* (100) Sr2Pd2Ga surface (#15), 9.8 Å film: rMS-RPBEl (remark: doubtful: it includes the strain energy of another functional's geometry) surface energy σ 0.58 J/m2